DFT results

amorphous HfO$_2$ surface with an OH density of 6.7 nm⁻², inhibitor layer of chlorotrimethylsilane (bound by SiMe3Cl + H* → SiC3H9* + HCl), inhibitor coverage 0.8 nm⁻² (molecules), 1.19 nm² cell by r2SCAN+rVV10 (remark: one patch of a glass that a learned potential made) → mean interatomic distance of the Si-O bonds to the surface 1.67 Å, mean charge of a molecule's largest adsorbed fragment from Bader analysis 0.84 e, change in cell dipole moment relative to the uninhibited surface, positive with the positive end outward 0.06 e Å
model native oxide of Cu: Cu$_2$O(100), bridging OH coverage 5.6 per nm², full inhibitor layer of trimethoxy(propyl)silane (bound by Si(nPr)(OMe)3 + H* → SiC5H13O2* + CH4O), inhibitor coverage 2.1 nm⁻² (molecules), 1.43 nm² cell by r2SCAN+rVV10 (remark: this layer may not form) → mean interatomic distance of the Si-O bonds to the surface 1.62 Å, mean charge of a molecule's largest adsorbed fragment from Bader analysis 0.80 e, change in cell dipole moment relative to the uninhibited surface, positive with the positive end outward 0.44 e Å
amorphous SiO$_2$ surface with an OH density of 4.1 nm⁻², inhibitor layer of butyl(dimethylamino)dimethylsilane (bound by SiMe2(nBu)(NMe2) + H* → SiC6H15* + C2H7N), inhibitor coverage 0.7 nm⁻² (molecules), 1.45 nm² cell by r2SCAN+rVV10 (remark: one patch of a glass that a learned potential made; the slab has a lower form) → mean interatomic distance of the Si-O bonds to the surface 1.68 Å, mean charge of a molecule's largest adsorbed fragment from Bader analysis 0.89 e, change in cell dipole moment relative to the uninhibited surface, positive with the positive end outward 0.22 e Å